First-principles data

## hexagonal BN, B_N-V_N associate, at the measured lattice, charge 0, spin 1/2, about Cs symmetry, nucleus: B with 1 N at 1.49 Å and 1 B at 1.63 Å, 1.63 Å from the atom with the most spin
r²SCAN on HSE06 geometries results
remark: the sign means little, as η is near 1
nuclear quadrupole coupling constant of ¹¹B: 3.47 MHz

## RhCl adsorbed on Rh(211) precovered with 15.0 O per nm², 1.07 nm² cell
r²SCAN+rVV10//rev-vdW-DF2 results
remark: the same calculation in rev-vdW-DF2 missed its lab check on clean surfaces; the surface itself rearranges; the layer rearranges into a higher form than its reference, and a lower one may exist; the search may have missed a lower arrangement of the layer; the slab's lower magnetic state isn't used
formation energy referenced to solid Rh and gas-phase HCl and H2: -0.15 eV
coverage-induced change in adsorption energy from the clean surface (positive if weaker): 1.23 eV